DFT results

Compound, Symmetry, Functional, Calculated band gap [eV]
BiCdInMgO6, R3, HSE06, 1.96